When La2Ni2Al (space group Immm) is calculated with GGA-PBEsol, the lowest zone-centre optic mode frequency (negative when imaginary) is 84.24 cm^-1. When magnesium lanthanum hafnium oxide (MgLa$_{2}$HfO$_{6}$) (space group R$\bar{3}$) is calculated with r2SCAN+D3(BJ), the electron band mass is 2.46 mₑ. When In2Al2As3Sb (space group R3m) (+1% uniaxial strain along [1-100]) is calculated with rev-vdW-DF2, the calculated energy gap is 0.00 eV. When AlB2-type vanadium diboride (under +3% shear between [0001] and [1$\bar{1}$00]) is calculated with GGA-PBEsol, the electronic DOS in a window of about ±0.2 eV centered on the Fermi energy is 0.396 states/eV per atom, the average Fermi velocity is 5.001 10⁵ m/s, the energy difference ΔE with respect to the unstrained lattice is 5.205 meV per atom and the shear stress component is 7.273 GPa. When SrAs$_{2}$Se$_{2}$S$_{2}$ (space group P1) is calculated with PET-OMAD-S (machine-learned potential), the B$_{0}$ is 22 GPa. We ran SevenNet-0 (machine-learned potential) on the Y-In compound Y$_{5}$In (space group P4/mmm) and found that its B$_{0}$ is 44 GPa. We ran AM05 on MnLi5 (space group Cmmm) (on the lattice of MnPt5) and found that its electronic DOS in a window of about ±0.2 eV centered on the Fermi energy is 0.687 states/eV per atom, its spin polarization near E$_{F}$ is -40.87 % and its maximum local spin moment is 3.851 Bohr magnetons. When Ge$_{2}$As$_{2}$S$_{5}$ (space group P$\bar{3}$m1) is calculated with rVV10 (remark: without LO-TO splitting), the top zone-centre optical mode is 290 cm^-1. We ran GGA-PBEsol on strontium calcium tin sulfide (Sr$_{3}$Ca$_{3}$SnS$_{8}$) (space group R$\bar{3}$m) ([11$\bar{2}$0] axis strained uniaxially by -1.5%) and found that its volume per atom is 25.4 A^3/atom. When Zn4SSe2Te (space group P-4m2) is calculated with HISS+SOC, the electron band mass is 0.15 mₑ. When ZrTi2AgN (space group P4/mmm) (+1% uniaxial strain along [110]) is calculated with PET-OMAD-S (machine-learned potential), the energy difference ΔE with respect to the unstrained lattice is 0.949 meV per atom and the σ (uniaxial, tension positive) is 2.090 GPa. When Rb$_{2}$TeO$_{2}$F$_{4}$ (space group I4/m) is calculated with LDA, the E$_{f}$ is -2.32 eV/atom. When La2YMoO6 (space group P1) is calculated with GGA-PBEsol (remark: not the ground state), the volume per atom is 15.1 A^3/atom. When the Mo-Ga compound MoGa$_{3}$ (space group Pm$\bar{3}$m) is calculated with HSE, the magnetization M is 0.45 μB per atom. When Cs5K3S2Se2 (space group Cm) (+1.2% uniaxial strain along [100]) is calculated with r²SCAN, the lattice parameter a is 19.11 Å, the length of lattice vector b is 5.678 Å, the unit cell dimension c is 9.825 Å, the mass per unit volume is 3.176 g/cm3, the nearest-neighbor distance averaged over all atoms is 3.420 Å and the minimum first-shell distance around S is 3.318 Å. When the Zr-Nb-Ir compound Zr$_{3}$Nb$_{3}$Ir$_{2}$ (space group R32) is calculated with MACE-MPA-0 (machine-learned potential), the elastic modulus C$_{44}$ is 45.97 GPa, the isotropic Poisson ratio (VRH) is 0.402, the polycrystalline longitudinal sound velocity is 4.699 km s⁻¹, the S-wave velocity of the polycrystalline material is 1.907 km s⁻¹ and the Debye temperature from elastic wave velocities is 242.7 K. When the Ca-Li-Bi compound CaLiBi (space group I4/mmm) (fixed CaMgBi cell) is calculated with LDA (VWN), the electronic DOS in a window of about ±0.2 eV centered on the Fermi energy is 0.291 states/eV per atom. When the Ta-Mo-Ru-Au compound Ta$_{3}$MoRu$_{4}$Au$_{4}$ (space group Imm2) is calculated with HSE, the volume per atom is 16.1 A^3/atom. We ran SevenNet-l3i5 (machine-learned potential) on InGa$_{2}$N$_{2}$As (space group P3m1) ((10$\bar{1}$0) biaxial strain, ε = +1.2%) and found that its volume per atom is 16.9 A^3/atom. When vanadium rhodium carbide (V$_{2}$RhC) (space group P6$_{3}$/mmc) is calculated with MACE-MPA-0 (machine-learned potential), the E$_{f}$ is -0.53 eV/atom. When Y4AlGaN6 (space group C2/m) is calculated with GGA-PBEsol (remark: doubtful: the cell and its end members may not have kept one structure), the excess enthalpy over a mechanical mixture of Immm Y$_{2}$AlN$_{3}$ and Immm Y$_{2}$GaN$_{3}$ is -7.120 meV per atom. When Sc2HgIn (space group Fm-3m) is calculated with HSE, the electronic DOS in a window of about ±0.2 eV centered on the Fermi energy is 0.604 states/eV per atom and the average Fermi velocity is 4.286 10⁵ m/s. When the Ti-Ta-Mo compound TiTa$_{2}$Mo (space group F$\bar{4}$3m) is calculated with AM05, the electronic DOS in a window of about ±0.2 eV centered on the Fermi energy is 1.502 states/eV per atom and the average Fermi velocity is 4.555 10⁵ m/s. We ran GGA-PBEsol on tin silicide (Sn$_{3}$Si$_{2}$) (space group R$\bar{3}$m) and found that its electronic DOS in a window of about ±0.2 eV centered on the Fermi energy is 0.067 states/eV per atom. When SrMn2Bi2 (space group P-3m1) is calculated with PBEsol+DMFT (remark: not the ground state), the highest long-lived on-site d-electron moment in the paramagnetic (PM) phase is 4.048 Bohr magnetons and the maximum instantaneous local moment of a d shell is 4.112 Bohr magnetons. When MgIr3 (space group Imm2) (at 12 GPa) is calculated with PET-OMat-S (machine-learned potential) (remark: without LO-TO splitting), the top zone-centre optical mode is 365 cm^-1. We ran HSE on the Cu-Al compound CuAl$_{3}$ (space group Pm$\bar{3}$n) (remark: doubtful: it includes the strain energy of another functional's geometry) and found that its E$_{f}$ is 0.02 eV/atom. We ran MACE-MPA-0+D3(BJ) (machine-learned potential) on copper zinc bromide (Cu$_{2}$ZnBr$_{4}$) (space group I$\bar{4}$2m) and found that its lowest zone-centre optic mode frequency (negative when imaginary) is 47.02 cm^-1. When potassium silver titanium fluoride (KAgTiF$_{6}$) (space group P312) is calculated with r2SCAN+D3(BJ)-ATM, the lowest zone-centre optic mode frequency (negative when imaginary) is -36.11 cm^-1, the mean high-frequency relative permittivity is 2.248, the orientationally averaged refractive index in the long-wavelength limit is 1.499 and the Δn (n$_{e}$ − n$_{o}$) is -0.102. When Ti2IrSi3 (space group P4/mmm) is calculated with GGA-PBEsol, the volume per atom is 13.8 A^3/atom. We ran vdW-DF3-opt2 on strontium aluminum tin germanide (Sr$_{3}$Al$_{2}$SnGe) (space group Imm2) and found that its E$_{f}$ is -0.56 eV/atom. When Ni3Au2Bi (space group P-6m2) is calculated with BEEF-vdW, the lowest zone-centre optic mode frequency (negative when imaginary) is 23.36 cm^-1.